Calculations on an ordered monolayer of the phosphonic acid C4H11O3P (R-PO(OH)2 → RPO3H* + ½ H2, R = butyl) on Cu(110) (clean surface) (3.19 molecules per nm², 2 per cell) with rev-vdW-DF2 (remark: this kind of calculation missed its lab check; such tilts were far too large) yield an average angle between the molecular tails and the surface normal of 65.5 °. Calculations on an O atom (bonded to 2 Ga and 2 Zn at 1.86 to 2.07 Å) in Ga-Zn-O in the amorphous phase (Ga:Zn at. ratio 2:1) (defect-free, quenched sample 3) with r2SCAN with semicore states (remark: such values missed their lab check; a learned potential made the glass) yield a ¹⁷O quadrupole coupling constant (C_Q) of -2.53 MHz. Calculations on C_P–P_In in zinc-blende InP [F-43m, #216] (in its lowest form at each charge) with r2SCAN yield an ε(+1/0) − Ev of 0.96 eV, a pressure coefficient of ε(+1/0) − EV of 35 meV/GPa and a pressure dependence of the (+1/0) level depth below EC, d(EC − ET)/dP of 51 meV/GPa. With TASK, we obtain for indium interstitial close to the amorphous HfO₂/amorphous In₃GaZn₂O₈ interface (0.5 Å into the amorphous HfO2 from interface 1, bonded to 5 O at charge +3, bonded to 5 O + 1 Zn at charge +1) (remark: one site in one model; a metastable level in HSE06; includes a wider rearrangement of the stack; the defect moves or rebonds away from this site; not converged with the cell's size; the same calculation in HSE06 missed its lab check) a (+2/+1) charge transition level above the VBM of amorphous In₃GaZn₂O₈ of 0.74 eV. Calculations on the loss of H⁺ and H₂O from [Ce(C₂H₄NO₂)(H₂O)₇]²⁺ to give [Ce(C₂H₄NO₂)(OH)(H₂O)₅]⁺ in aqueous solution (ligand, in any protonation state: glycinate) with PBE0-D3(BJ)/SMD//B3LYP-D4 with 12 explicit outer waters (remark: the same calculation in ωB97M-V/SMD missed its lab check; the method's mean absolute error on like measurements is 2.2 log units) yield a pKa (25 °C) of 6.2. With rev-vdW-DF2, we obtain for 4-layer GaS in the AbbA-BaaB-AbbA-BaaB stacking order (sites lettered from the bottom, anions in capitals) (remark: not checked against measurements) a valence-band maximum (VBM) vs. vacuum above the slab of -5.935 eV and a conduction band edge Ec relative to the vacuum level on the upper side of -4.170 eV. With r2SCAN+rVV10 on r2SCAN geometries, we obtain for an extra Ir atom in OSG (SiCOH) with a methyl group on every Si (charge +1, Fermi level at mid-gap, mean over cells' lowest sites) (remark: not checked against measurements; the glass is a bond-switching model) a solution energy with bulk iridium as the reference state of 4.60 eV and a solution energy referenced to the isolated Ir atom of -2.97 eV. With r2SCAN+rVV10, we obtain for the reaction N-SiH(NMe2)2* + N → N-Si(NMe2)2* + NH (hydrogen abstraction by a radical; following N-H* + SiH(NMe2)3 → N-SiH(NMe2)2* + HNMe2; the grafted Si is bonded to one NH of the surface) on β-Si₃N₄(0001) terminated with 6.0 NH₂ and 6.0 NH groups per nm² (1.50 nm² cell) a highest occupied level of the slab relative to the vacuum level after the reaction and removal of any gaseous product of -3.88 eV, an energy of the slab's lowest unoccupied state relative to the vacuum level after reaction and removal of any gas-phase product of -1.79 eV and a change in outward dipole moment per cell from the pre-reaction to the post-reaction surface (any gaseous product removed) of 0.03 e Å. With LDA, we obtain for B1-phase AlN with Sr occupying 8.33% and Ti occupying 8.33% of cation sites (stress-free, one quasi-random Al40Sr4Ti4N48 cell) (remark: not checked against measurements) a cell length a of 4.156 Å. Calculations on a surface Si atom (bonded to H and 2 Si; level with the adsorbate-free surface's top heavy atom) beside intact adsorbed OH on Si(100)-(2×1), with one H on each dimer atom (coverage 0.85 per nm²) with r2SCAN+rVV10 (remark: a bond of the surface opens) yield a r(Si-H) of 1.49 Å and a bond distance R(Si–Si) of 2.32 Å. Calculations on SnO2 (P42/mnm) with V on 4.17% of the Sn sites (1.1×10²¹ cm⁻³) (periodic array of neutral dopants, at the undoped r2SCAN lattice, no spin-orbit coupling) with LAK on r2SCAN geometries (remark: not checked against measurements) yield an E − E_VBM of the second-lowest minority-spin V d level in the conduction band, band average of 3.85 eV, an energy of the bottom of the second-lowest minority-spin vanadium d level in the conduction band above the valence-band maximum of 3.74 eV, a highest energy of the second-lowest minority-spin vanadium d level in the conduction band above the valence-band top of 3.96 eV, an occupancy of the second-lowest spin-minority V d band inside the conduction band of 0.0 % and a V share of the second-lowest minority-spin V d level in the conduction band of 72 %. With HSE06 on r2SCAN geometries, we obtain for N on Ge's site at the 90° Shockley partial in Ge [Fd-3m, #227] (Burgers vector 1/6⟨112⟩, line along ⟨110⟩, glide plane (111), core structure: glide set, with the double-period reconstruction, one defect per 16.1 Å of line) (remark: the same calculation in r2SCAN missed its lab check in Si; an electronic state is unsure) an Eb to the dislocation (q = -1, Eb > 0 attractive) of 1.35 eV and an Eb to the dislocation (q = +1, Eb > 0 attractive) of 1.08 eV. With CCSD(T)//ωB97X-D3(BJ), we obtain for the gas-phase protolysis MoO(NH2)2Cl2 + NH3 → MoO(NH2)3Cl + HCl (remark: the same calculation in ωB97M-V missed its lab check on transition metals' reaction enthalpies) a ΔH_rxn at 298 K of 35.7 kJ/mol. Calculations on a Si dangling-bond site (backing atoms Si, Si, O) with incorporated hydrogen in the vicinity of the interface of HfSiO₄ with (001)-oriented Si (0.7 Å into the Si from interface 1, the upper (001) face of Si against HfSiO4) with HSE06 (remark: one site in one model) yield a total spin magnetisation in charge state 0 of 0.00 μB. With optB88-vdW//rev-vdW-DF2, we obtain for the reaction AlH₃(N(CH₃)₃)* → AlH₃* + N(CH₃)₃* on Ru(0001) carrying 5.9 preadsorbed Cl per nm² (1.02 nm² cell) (remark: the same calculation in rev-vdW-DF2 missed its lab check on clean surfaces' barriers; the barrier may be too high, as the path starts above the reactants' lowest state) an Ea from the adsorbed reactant of 1.61 eV, an energy of the activated complex relative to the reactant in the gas phase of -1.86 eV and a ΔEa,app (covered − clean), with gas-phase reference states of 0.83 eV. With transition-state theory on HSE06-D3(BJ)//r2SCAN+rVV10, we obtain for the reaction O-H* + GeF4 → O-GeF3* + HF (first ligand exchange) on hydroxylated m-HfO₂(-111) (2.3 terminal OH nm⁻², 2.3 bridging OH nm⁻²) (1.31 nm² cell) (remark: r2SCAN+rVV10 missed its lab check on barriers; other bonds change too) a common logarithm of the rate coefficient in s⁻¹ for reaction from the adsorbed state at T = 100 °C of -1.2, a common logarithm of the rate coefficient in s⁻¹ for reaction from the adsorbed state at T = 200 °C of 1.6, a common logarithm of the rate coefficient in s⁻¹ for reaction from the adsorbed state at T = 300 °C of 3.4 and a common logarithm of the rate coefficient in s⁻¹ for reaction from the adsorbed state at T = 400 °C of 4.7.